Simulation summary

Within r²SCAN+rVV10, the reaction thiophene → C4H3S* + H* (by C-H scission, on the surface's metal atoms) on clean TiN(100) surface (cell footprint 1.16 nm²) is found to have an atoms-in-molecules (AIM) charge of the reacting Ti atom at the transition state of 1.85 e, an atoms-in-molecules (AIM) charge of the reacting C atom at the transition state of -0.37 e and an atoms-in-molecules (AIM) charge of the reacting H atom at the transition state of -0.26 e.